{"formula": "ordered Ga0.5Al0.5Sb", "sg": "Pca21", "case": "Cd-on-Ga substitution, 1 in every 8 substituted", "xc": "r2SCAN meta-GGA", "unit-cell parameter a [Å]": 7.553, "b-axis length [Å]": 7.556, "length of lattice vector c [Å]": 7.547, "average of the 4 shortest interatomic distances from the doping site [Å]": 2.819, "relative variation of the volume per atom [%]": 0.591}
{"formula": "Ge3N4", "case": "(0001) film, about 8 Å thick, with As for the outermost N", "xc": "DFT (PBEsol)", "EA [eV]": 4.65}
{"formula": "BiSbTe", "sg": "Pnma", "case": "neutral Bi vacancy, vs. pure elements, 24 atoms/cell", "xc": "DFT-LDA", "remark": "doubtful: it includes the strain energy of another functional's geometry", "formation energy [eV]": 1.45}
{"formula": "CsSnSbBr6", "sg": "P312", "case": "(11-20) face, 11.2 Å thick layer", "xc": "vdW-DF-cx", "calculated direct band gap [eV]": 2.235}
{"formula": "CrRh4", "sg": "I4/m", "xc": "r2SCAN meta-GGA", "remark": "doubtful: it includes the strain energy of another functional's geometry", "formation energy [eV per atom]": -0.07}
{"formula": "ordered CaBiO2I0.25Br0.25Cl0.5", "sg": "Cm", "xc": "HSE06 hybrid DFT", "mean separation ⟨d⟩ between bromine and its 22 closest neighbors [Å]": 3.766, "mean separation ⟨d⟩ between chlorine and its 22 closest neighbors [Å]": 3.772}
{"formula": "In4GaP4As", "sg": "I-4m2", "case": "(100) surface, 6.2 Å film", "xc": "HISS+SOC", "calculated direct band gap [eV]": 1.694}
{"formula": "WFe2Al", "sg": "P4/mmm", "case": "(110) face, 16.1 Å thick layer", "xc": "MS-B86bl", "calculated band gap [eV]": 0.00}
{"formula": "Mg3PdIn", "case": "slab cut parallel to the (001) plane, film thickness ~9 Å, plane indexed on the ordered lattice", "xc": "DFT (PBEsol)", "unit-cell parameter a [Å]": 4.538, "b-axis length [Å]": 10.22, "mean nearest-neighbor separation [Å]": 2.714, "vertical distance between the top and bottom atoms [Å]": 6.806}
{"formula": "B1 niobium(IV) carbide", "xc": "r2SCAN meta-GGA", "average DOS within approximately ±0.4 eV of the Fermi level [states/eV per atom]": 0.361}
{"formula": "Ti2Pd3Te8Se2", "sg": "P3m1", "case": "neutral Te vacancy (site 8 of 8), 45-atom supercell", "xc": "HSEsol", "average DOS within approximately ±0.4 eV of the Fermi level [states/eV per atom]": 0.438}
{"formula": "NbMoSi2C4", "sg": "P3m1", "case": "P-on-Si substitution (site 1 of 2), 1 in every 8 substituted", "xc": "PET-OMat-S (machine-learned potential)", "substitutional energy [eV]": 0.52}
{"formula": "MnBiS2Br", "sg": "C2/m", "case": "(100) face, 12.5 Å thick layer", "xc": "HSE06 hybrid DFT", "remark": "not the ground state", "EA [eV]": 3.75}
{"formula": "Cd5HgTe6", "sg": "R3", "xc": "DD-r²SCANH", "calculated largest spacing between adjacent energy levels near the Fermi level [eV]": 1.474, "calculated occupied-unoccupied gap [eV]": 1.474}
{"formula": "pyroxene SrCoGe2O6", "case": "(001) face, 10.5 Å thick layer", "xc": "HSE06 hybrid DFT", "calculated band gap [eV]": 3.72}
{"formula": "BaSrZrTaO6", "sg": "F-43m", "xc": "HSE06 hybrid DFT", "incompressibility [GPa]": 181}
{"formula": "Sr3Mg2Au3Sn", "sg": "Amm2", "case": "(010) face, 13.5 Å thick layer", "xc": "r²SCAN+D3(BJ)+SOC", "WF [eV]": 2.78}
{"formula": "HfInSe2", "sg": "R3m", "case": "neutral Se vacancy (site 1 of 2), vs. pure elements, 28 atoms/cell", "xc": "AM05", "remark": "doubtful: it includes the strain energy of another functional's geometry", "formation energy [eV]": 3.62}
{"formula": "B5P2AsBi2", "sg": "P1", "xc": "DFT (PBEsol)", "formation energy [eV per atom]": 0.21}
{"formula": "Mg2Zn3S4Te", "sg": "R3m", "case": "(11-20) surface, 7.9 Å film", "xc": "DFT (PBEsol)", "VBM depth below vacuum [eV]": 5.73}
{"formula": "Ni2AgCu5", "sg": "Pmm2", "xc": "DFT (PBEsol)", "remark": "without LO-TO splitting", "maximum zone-center phonon frequency (no LO-TO splitting) [1/cm]": 267}
{"formula": "NbAuAl", "sg": "P-6m2", "case": "(11-20) face, 6.6 Å thick layer", "xc": "HSE12s", "remark": "doubtful: it includes the strain energy of another functional's geometry", "surface energy per unit area [J m⁻²]": 1.87}
{"formula": "YInSe3", "sg": "R3c", "case": "neutral Y vacancy, 30-atom cell, from the pure elements", "xc": "optB86b-vdW", "remark": "doubtful: it includes the strain energy of another functional's geometry", "formation energy [eV]": 6.44}
{"formula": "Bi3SbTe6", "sg": "P21/m", "xc": "HSE06 hybrid DFT", "calculated direct band gap [eV]": 0.985}
{"formula": "Ga6PAs3Sb2", "sg": "C222", "case": "neutral Sb vacancy, 24-atom cell", "xc": "DFT (PBEsol)", "remark": "doubtful: it relaxed to a cell whose proportions differ from the given one's by over 8%", "net spin magnetic moment per cell [Bohr magnetons]": 0.328, "largest on-site spin moment [Bohr magnetons]": 0.046}
{"formula": "YPdAl", "sg": "Pnma", "case": "(001) face, 11.5 Å thick layer", "xc": "HSE03", "WF [eV]": 3.24}
{"formula": "ordered CoGa0.8Al0.2", "sg": "P4/mmm", "case": "(110) face, 4.0 Å thick layer", "xc": "DFT-LDA", "net magnetic moment μ [μ_B/atom]": 0.26}
{"formula": "NbSn2Se3S3", "sg": "Cm", "xc": "HSE06+D3(BJ)", "calculated band gap [eV]": 0.00}
{"formula": "Zr2TiSn2Se10", "sg": "C2/m", "case": "neutral Ti-on-Zr antisite, 30-atom supercell", "xc": "r²SCAN+rVV10", "calculated largest spacing between adjacent energy levels near the Fermi level [eV]": 0.287, "calculated occupied-unoccupied gap [eV]": 0.287}
{"formula": "Sn5Ge2Si5", "sg": "P3m1", "case": "neutral Si vacancy (site 3 of 5), 36-atom supercell", "xc": "DFT-LDA", "average DOS within approximately ±0.4 eV of the Fermi level [states/eV per atom]": 0.200}
{"formula": "ordered W0.25Mo0.75SeTe", "sg": "Cm", "case": "free-standing 2D crystal, 1 layer thick", "xc": "r²SCAN+D3(BJ)-ATM", "remark": "doubtful", "EA [eV]": 4.28}
{"formula": "HfTi2SiC4", "sg": "P3m1", "xc": "PET-MAD-S 1.6 (machine-learned potential)", "formation energy [eV per atom]": -0.31}